Computed values

Task: estimate the r2SCAN result for a Zn atom (neighbours O at 1.97, 1.99, 2.06 and 2.19 Å; H at 1.68 Å; nearest metal Zn at 2.75 Å; 1.68 Å from the defect) at interstitial H (charge -1; as H on metal; nearest metals Zn at 1.7 Å, Zn at 1.8 Å, In at 2.2 Å, Zn at 2.5 Å and In at 3.2 Å) in InGaZnO4 (amorphous) (remark: not checked against measurements; a learned potential made the glass; usually not the lowest form at this charge; without the cell's charged background, about 0.2 eV higher per unit of positive charge; with the core hole its sign may differ).
Answer: initial-state Zn 1s core-level binding energy shift relative to the Zn average in the defect-free film 0.49 eV and Zn 1s BE shift (initial state only, same atom, defective minus pristine) 0.06 eV

Task: estimate the r2SCAN result for a Zn atom (bonded to 4 O; 2.61 Å from the defect) at interstitial H (charge -1; as a hydroxyl; nearest metals Ga at 2.4 Å, Zn at 2.6 Å, Zn at 2.8 Å, In at 2.9 Å and Ga at 3.0 Å) in amorphous phase of In-Ga-Zn-O with 4:2:3 cation stoichiometry (remark: not checked against measurements; a learned potential made the glass; metals trap two of the electrons, and in HSE06 such forms are almost never as stable as charge +1; without the cell's charged background, about 0.2 eV higher per unit of positive charge; with the core hole its sign may differ).
Answer: initial-state Zn 1s core-level binding energy shift relative to the Zn average in the defect-free film 0.42 eV and Zn 1s BE shift (initial state only, same atom, defective minus pristine) 0.47 eV

Q: What does r2SCAN give for a Zn atom (bonded to 4 O; 3.99 Å from the defect) at an O vacancy holding one H (charge -1; as H on metal; the missing O was bonded to 1 In and 3 Zn; nearest metals Zn at 1.5 Å, Zn at 2.0 Å, Zn at 2.1 Å, In at 2.1 Å and In at 3.5 Å) in amorphous indium zinc oxide with an atomic In:Zn ratio of 1:3 (remark: not checked against measurements; a learned potential made the glass; it may ionize in a larger cell; metals trap two of the electrons, and in HSE06 such forms are almost never as stable as charge +1; without the cell's charged background, about 0.2 eV higher per unit of positive charge; with the core hole its sign may differ)?
A: The initial-state Zn 1s core-level binding energy shift relative to the Zn average in the defect-free film is -0.35 eV and the Zn 1s BE shift (initial state only, same atom, defective minus pristine) is -0.20 eV.

Q: What does r2SCAN give for a Zn atom (bonded to 4 O; 3.29 Å from the defect) at interstitial H (charge +1; as a hydroxyl; nearest metals Zn at 2.3 Å, Ga at 2.4 Å, Ga at 2.7 Å, Zn at 2.8 Å and Zn at 3.2 Å) in amorphous phase of In-Ga-Zn-O with 1:1:4 cation stoichiometry (remark: not checked against measurements; a learned potential made the glass; includes a lasting rearrangement of the glass; without the cell's charged background, about 0.2 eV higher per unit of positive charge; with the core hole its sign may differ)?
A: The initial-state Zn 1s core-level binding energy shift relative to the Zn average in the defect-free film is 0.20 eV and the Zn 1s BE shift (initial state only, same atom, defective minus pristine) is 0.04 eV.

Task: estimate the r2SCAN result for a Zn atom (neighbours O at 1.98, 2.02, 2.03, 2.10 and 2.25 Å; nearest metal Zn at 2.92 Å) in amorphous phase of In-Ga-Zn-O with 5:1:6 cation stoichiometry (defect-free quenched configuration #1) (remark: not checked against measurements; a learned potential made the glass).
Answer: initial-state Zn 1s core-level binding energy shift relative to the Zn average in the defect-free film -0.29 eV

Q: What does r2SCAN give for a Zn atom (bonded to 4 O; to 5 O without the defect; 2.25 Å from the defect) at an O vacancy holding one H (charge +1; as H on metal; the missing O was bonded to 2 Ga and 1 Zn; nearest metals Ga at 1.8 Å, Zn at 2.3 Å, Ga at 2.3 Å, Zn at 3.1 Å and Ga at 3.1 Å) in amorphous phase of In-Ga-Zn-O with 1:3:6 cation stoichiometry (remark: not checked against measurements; a learned potential made the glass; without the cell's charged background, about 0.2 eV higher per unit of positive charge; with the core hole its sign may differ)?
A: The initial-state Zn 1s core-level binding energy shift relative to the Zn average in the defect-free film is 0.56 eV and the Zn 1s BE shift (initial state only, same atom, defective minus pristine) is 0.46 eV.

Q: What does r2SCAN give for a Zn atom (bonded to 4 O; 3.63 Å from the defect) at an O vacancy (charge +2; the missing O was bonded to 2 In and 1 Zn; nearest metals In at 2.3 Å, In at 2.4 Å, Zn at 2.8 Å, In at 2.8 Å and In at 3.1 Å) in amorphous phase of In-Ga-Zn-O with 2:1:2 cation stoichiometry (remark: not checked against measurements; a learned potential made the glass; without the cell's charged background, about 0.2 eV higher per unit of positive charge; with the core hole its sign may differ)?
A: The initial-state Zn 1s core-level binding energy shift relative to the Zn average in the defect-free film is 0.31 eV and the Zn 1s BE shift (initial state only, same atom, defective minus pristine) is -0.03 eV.

Task: estimate the r2SCAN result for a Zn atom (bonded to 4 O; 3.73 Å from the defect) at an O vacancy holding one H (charge -1; as H on metal; the missing O was bonded to 1 In, 1 Ga and 2 Zn; nearest metals Zn at 1.9 Å, Ga at 1.9 Å, Zn at 2.4 Å, In at 3.2 Å and Ga at 3.4 Å) in amorphous phase of In-Ga-Zn-O with 3:1:2 cation stoichiometry (remark: not checked against measurements; a learned potential made the glass; it may ionize in a larger cell; metals trap two of the electrons, and in HSE06 such forms are almost never as stable as charge +1; without the cell's charged background, about 0.2 eV higher per unit of positive charge; with the core hole its sign may differ).
Answer: initial-state Zn 1s core-level binding energy shift relative to the Zn average in the defect-free film -0.02 eV and Zn 1s BE shift (initial state only, same atom, defective minus pristine) 0.25 eV

Q: What does r2SCAN give for a Zn atom (bonded to 4 O; 2.71 Å from the defect) at an O vacancy holding two H (charge +2; as one H on metal and a hydroxyl; the missing O was bonded to 3 In and 1 Ga; nearest metals In at 2.2 Å, In at 2.2 Å, In at 2.3 Å, Ga at 2.4 Å and In at 3.1 Å) in amorphous phase of In-Ga-Zn-O with 4:1:1 cation stoichiometry (remark: not checked against measurements; a learned potential made the glass; without the cell's charged background, about 0.2 eV higher per unit of positive charge; with the core hole its sign may differ)?
A: The initial-state Zn 1s core-level binding energy shift relative to the Zn average in the defect-free film is 0.14 eV and the Zn 1s BE shift (initial state only, same atom, defective minus pristine) is 0.17 eV.

Task: estimate the r2SCAN result for a Zn atom (bonded to 4 O; to 5 O without the defect; 2.11 Å from the defect) at an O vacancy (charge 0; the missing O was bonded to 3 In and 1 Zn; nearest metals In at 1.8 Å, In at 2.0 Å, Zn at 2.1 Å, In at 2.6 Å and Ga at 3.3 Å) in amorphous phase of In-Ga-Zn-O with 2:1:1 cation stoichiometry (remark: not checked against measurements; a learned potential made the glass; with the core hole its sign may differ).
Answer: initial-state Zn 1s core-level binding energy shift relative to the Zn average in the defect-free film 0.61 eV and Zn 1s BE shift (initial state only, same atom, defective minus pristine) 0.57 eV

Task: estimate the r2SCAN result for a Zn atom (neighbours O at 1.92, 1.95 and 1.99 Å; H at 1.71 Å; nearest metal In at 3.21 Å; 1.71 Å from the defect) at interstitial H (charge -1; as H on metal; nearest metals Zn at 1.7 Å, In at 1.9 Å, In at 2.9 Å, Zn at 3.1 Å and In at 3.5 Å) in amorphous In-Ga-Zn oxide (In:Ga:Zn = 5:1:3) (remark: not checked against measurements; a learned potential made the glass; usually not the lowest form at this charge; includes a lasting rearrangement of the glass; without the cell's charged background, about 0.2 eV higher per unit of positive charge; with the core hole its sign may differ).
Answer: initial-state Zn 1s core-level binding energy shift relative to the Zn average in the defect-free film 0.32 eV and Zn 1s BE shift (initial state only, same atom, defective minus pristine) 0.50 eV

Q: What does r2SCAN give for a Zn atom (bonded to 5 O; 3.49 Å from the defect) at an O vacancy (charge 0; the missing O was bonded to 3 In and 2 Zn; nearest metals In at 1.5 Å, Zn at 2.2 Å, Zn at 2.3 Å, In at 2.6 Å and In at 2.6 Å) in amorphous indium zinc oxide with an atomic In:Zn ratio of 1:5 (remark: not checked against measurements; a learned potential made the glass; with the core hole its sign may differ)?
A: The initial-state Zn 1s core-level binding energy shift relative to the Zn average in the defect-free film is -0.50 eV and the Zn 1s BE shift (initial state only, same atom, defective minus pristine) is -0.09 eV.

Task: estimate the r2SCAN result for a Zn atom (bonded to 4 O; 3.44 Å from the defect) at interstitial H (charge -1; as H on metal; nearest metals Ga at 1.5 Å, Zn at 2.5 Å, In at 2.5 Å, Ga at 3.0 Å and Zn at 3.4 Å) in amorphous In-Ga-Zn oxide (In:Ga:Zn = 1:3:2) (remark: not checked against measurements; a learned potential made the glass; usually not the lowest form at this charge; without the cell's charged background, about 0.2 eV higher per unit of positive charge; with the core hole its sign may differ).
Answer: initial-state Zn 1s core-level binding energy shift relative to the Zn average in the defect-free film -0.56 eV and Zn 1s BE shift (initial state only, same atom, defective minus pristine) 0.03 eV

Q: What does r2SCAN give for a Zn atom (neighbours O at 1.93, 1.93 and 2.01 Å; H at 1.78 Å; nearest metal Zn at 2.71 Å; 1.78 Å from the defect) at an O vacancy holding one H (charge +1; as H on metal; the missing O was bonded to 4 Zn; nearest metals Zn at 1.8 Å, Zn at 1.9 Å, Zn at 1.9 Å, Zn at 2.7 Å and Ga at 3.8 Å) in amorphous gallium zinc oxide with an atomic Ga:Zn ratio of 1:5 (remark: not checked against measurements; a learned potential made the glass; without the cell's charged background, about 0.2 eV higher per unit of positive charge; with the core hole its sign may differ)?
A: The initial-state Zn 1s core-level binding energy shift relative to the Zn average in the defect-free film is 0.96 eV and the Zn 1s BE shift (initial state only, same atom, defective minus pristine) is 1.14 eV.

Q: What does r2SCAN give for a Zn atom (bonded to 5 O; to 4 O without the defect; 2.55 Å from the defect) at an O vacancy holding two H (charge +2; as one H on metal and a hydroxyl; the missing O was bonded to 1 In, 1 Ga and 2 Zn; nearest metals In at 2.0 Å, Zn at 2.2 Å, Zn at 2.4 Å, Ga at 2.6 Å and Zn at 3.5 Å) in amorphous phase of In-Ga-Zn-O with 1:1:2 cation stoichiometry (remark: not checked against measurements; a learned potential made the glass; includes a lasting rearrangement of the glass; without the cell's charged background, about 0.2 eV higher per unit of positive charge; with the core hole its sign may differ)?
A: The initial-state Zn 1s core-level binding energy shift relative to the Zn average in the defect-free film is 0.15 eV and the Zn 1s BE shift (initial state only, same atom, defective minus pristine) is 0.25 eV.